With r²SCAN+rVV10, we obtain for MoS2 in P-6m2 a magnitude of the S quadrupole coupling constant of 9.52 MHz and a highest S NQR frequency of 4.76 MHz.